DFT results

| formula | symmetry | functional | a [Å] | b [Å] | c [Å] | theoretical density [g/cc] | mean NN distance [Å] | lattice parameter β (conventional cell) [deg] |
|---|---|---|---|---|---|---|---|---|
| monoclinic ZrGeSi4N8 | Pm | GGA-PBE | 7.922 | 3.030 | 7.957 | 3.831 | 1.772 | 118.2 |